{"compound": "reaction Rh(hfac)(CO)2* → Rh(CO)2* + hfac* on Rh(211) precovered with 5.6 O per nm²", "system": "1.78 nm² cell, hfac: hexafluoroacetylacetonate", "method": "r²SCAN+rVV10//rev-vdW-DF2", "remark": "the same calculation in rev-vdW-DF2 missed its lab check on clean surfaces' barriers; the slab's lower magnetic state isn't used; DFT didn't follow the whole path", "barrier height from the adsorbed reactant to the transition state [eV]": 0.79, "Ea,app (from the gas-phase reactant) [eV]": -1.96}
{"compound": "CHCHCHCHCCHCH* → CHCHCCHCHCHC* + H* on the Ni/Si-terminated NiSi(010) surface (lattice parameters b < a < c)", "method": "rev-vdW-DF2", "remark": "this method missed its lab check", "barrier height from the adsorbed reactant to the transition state [eV]": 0.96}
{"compound": "breakup of surface-bound CH3OH into adsorbed CH3 and OH fragments on the (10-15) face of ruthenium already carrying 8.9 CO per square nanometer", "system": "1.35 nm² surface supercell", "method": "r²SCAN+rVV10//rev-vdW-DF2", "remark": "the same calculation in rev-vdW-DF2 missed its lab check on clean surfaces' barriers; the layer rearranges into a higher form than its reference, and a lower one may exist; the search may have missed a lower arrangement of the layer", "barrier height from the adsorbed reactant to the transition state [eV]": 1.70, "transition-state energy relative to the separately adsorbed products [eV]": 2.46, "Ea,app (from the gas-phase reactant) [eV]": 0.47, "difference in gas-referenced transition-state energy between the covered and clean surfaces (covered − clean) [eV]": 0.43}
{"compound": "dissociation step H2(a) → 2 H(a) over Mo(110) with an adlayer of 3.6 PF3 per nm²", "system": "1.12 nm² surface supercell", "method": "rev-vdW-DF2", "remark": "this method missed its lab check on clean surfaces' barriers; it may split as it lands", "barrier height from the adsorbed reactant to the transition state [eV]": 0.12}
{"compound": "surface reaction N2H4(ads) → NH2NH(ads) + H(ads) on Ir(111) precovered with 1.2 ethylcyclopentadienyl groups per nm²", "system": "1.61 nm² surface supercell", "method": "RPBE//rev-vdW-DF2", "barrier height from the adsorbed reactant to the transition state [eV]": 0.93, "transition-state energy relative to the separately adsorbed products [eV]": 0.75}